Compound; Case; Theory; Remark; Lowest-energy removal cost among the sites examined, any ligands taken off the surface [eV]
Pt(111) + 5.0 O/nm² (adsorbed on the bare surface); removal of one surface atom as PtO2(g), 0.80 nm^2 surface supercell; rev-vdW-DF2//r²SCAN+rVV10; "not checked against measurements; an upper bound"; 4.12
GaAs (110) surface, bare before adsorption, with 1.5 × 10¹⁴ Cl atoms/cm² adsorbed; removal of one surface atom as GaCl(g), 1.35 nm^2 surface supercell; HSE06//r²SCAN+rVV10; "not checked against measurements; an upper bound"; 2.25
rearranged form of amorphous HfO2 with F, after adsorbing 1.7 HF per nm²; removal of one surface atom as H2O(g), 1.20 nm² cell; RPBE//r²SCAN+rVV10; "not checked against measurements; a rebuilt layer, which a real surface needn't reach; an upper bound; one patch of a glass that a learned potential made"; 0.69
NiAl (110) surface, bare before adsorption, with 26.0 × 10¹⁴ H atoms/cm² adsorbed; removal of one surface atom as AlH3(g), 0.92 nm^2 surface supercell; RPBE//r²SCAN+rVV10; "not checked against measurements; a rebuilt layer, which a real surface needn't reach; an upper bound"; 0.66
AlN(0001) with a mixed termination of 75% Al–NH2 and 25% Al–NH3, after Br replaces 3.0 × 10¹⁴ NH2 per cm²; removal of one surface atom as AlBr3(g), 1.00 nm^2 surface supercell; RPBE//r²SCAN+rVV10; "not checked against measurements; a rebuilt layer, which a real surface needn't reach; an upper bound; the polar slab has an unscreened field"; 3.48
initially bare anatase TiO2(101), after adsorbing 2.6 HF per nm²; removal of one surface atom as H2O(g), 1.16 nm² cell; HSE06//r²SCAN+rVV10; "not checked against measurements; an upper bound"; 1.14
Cu(111) + 4.6 Cl/nm² (adsorbed on the bare surface); removal of one surface atom as Cu(g), 0.66 nm^2 surface supercell; RPBE//r²SCAN+rVV10; "not checked against measurements; an upper bound"; 3.25
Mo(110) + 1.2 F/nm² (adsorbed on the bare surface); removal of one surface atom as Mo(g), 0.84 nm^2 surface supercell; RPBE//r²SCAN+rVV10; "not checked against measurements; an upper bound"; 6.50